First-principles data

r2SCAN predicts that CsInO₂ [R-3m] has a density ρ of 6.84 g/cm^3, an energy relative to the most stable decomposition products of 46 meV per atom and a crystal binding energy relative to isolated atoms of 3.82 eV atom⁻¹.
r2SCAN predicts that Cl₂Sc [Pm] (NM calculation) has a density ρ of 2.76 g/cm^3 and a total DOS at the Fermi energy of 0.912 per eV per atom.
r2SCAN predicts that CsF₆KMg₂ [P4/mmm] has a density ρ of 4.06 g/cm^3, an energy relative to the most stable decomposition products of 29 meV per atom and a crystal binding energy relative to isolated atoms of 4.53 eV atom⁻¹.
r2SCAN gives AsFe₂Mn [P4/mmm] a density ρ of 7.71 g/cm^3, an energy relative to the most stable decomposition products of 156 meV per atom, a crystal binding energy relative to isolated atoms of 3.92 eV atom⁻¹ and a total DOS at the Fermi energy of 0.68 per eV per atom.